RPBE predicts that Au self-diffusion in the Σ5 (310)[001] symmetric tilt GB of fcc Au (remark: the same calculation in r2SCAN missed its lab check) has an E_f(V_Au) of 0.11 eV and a gold self-interstitial formation energy of 0.59 eV.